Simulation summary

RPBE//r²SCAN+rVV10 predicts that the reaction SiH2(g) → SiH2* (addition to dangling bonds; the Si atom bridges the two sites) at two neighbouring atoms of a step's edge (bare Si and bare Si) on Si(001)-(2×1):H surface with SB steps of the nonrebonded type, bare only at the reaction site (surface supercell of 4.73 nm²) (remark: r2SCAN+rVV10 missed its lab check on barriers; a barrierless path may exist; a spin crossing wasn't calculated) has a reverse barrier of 1.32 eV.
r²SCAN+rVV10 predicts that the etch step (*O)SiF3 + HF(g) + NH3(g) → *OH + NH3(g) + SiF4(g) (HF breaking the last Si-O back bond, with NH3 as the proton's relay; once the site has reacted with 1 HF) on a-SiO2 with 4.1 F atoms/nm² (at the Si atom initially coordinated to three F at 1.56, 1.57 and 1.57 Å and one O at 1.61 Å, breaking the 1.61 Å bond, 1.45 nm² supercell) (remark: this method missed its lab check on barriers; a barrierless path may exist; a higher saddle may lie on the way; one patch of a glass that a learned potential made; one site of one small amorphous model; the saddle covers only a later part of the step; the saddle covers only part of the step; the surface is metastable, as it has a lower form) has a transition-state energy relative to the adsorbed products of 0.11 eV.